Task: estimate the r²SCAN result for CaMnC (space group P4/mmm).
Answer: V/N 18 A^3/atom

Task: estimate the r2SCANh result for La7Cu8RhO16 (space group P2/m).
Answer: V/N 17 A^3/atom

Q: What does r2SCAN+rVV10 give for MoGa32Sn7Sb16Te8 (space group P-42m)?
A: The V/N is 29 A^3/atom.

Task: estimate the r²SCAN result for La(OH)2F (space group P21/m).
Answer: V/N 11 A^3/atom